First-principles data

1. CaBe2Ge2-type SrPd2Sb2, structure optimized with r2SCAN: r2SCAN + Boltzmann transport with a constant mean free path (remark: this method missed its lab check; so anisotropic that a polycrystal's value can lie far from the mean) apparent carrier density from the size of the mean Hall coefficient at 295 K 4.44 ×10²² cm⁻³, Hall mobility at 295 K per nm of mean free path 0.750 cm²/(V s)
2. monoclinic HfO2, vacant O site, oxygen site having 3 hafnium neighbours, mean distance 2.08 Å, excess of spin-up over spin-down worth 0 μB at charge +2 and 1 μB at charge +1: DFT (r2SCAN) (remark: this method missed its lab check) transition level above valence band (+2/+1) 2.85 eV, transition level below conduction band (+2/+1) 1.74 eV